rev-vdW-DF2 predicts that the Si-terminated HfSi(210) slab with CO adsorbed (bulk axes b < c < a) has a zero-point energy change on adsorption of 0.06 eV, a net Bader charge on the adsorbate of -0.93 e, a work function change on adsorption (one adsorbate per 1.07 nm²) of 0.29 eV and a highest harmonic wavenumber of the adsorbate of 1527 cm-1.
rev-vdW-DF2 gives BH2Cl adsorbed on Rh(100) (remark: some starts fell apart, so it may be short-lived) a zero-point energy change on adsorption of -0.01 eV, a net Bader charge on the adsorbate of -0.18 e, a work function change on adsorption (one adsorbate per 1.16 nm²) of -0.10 eV and a highest harmonic wavenumber of the adsorbate of 2496 cm-1.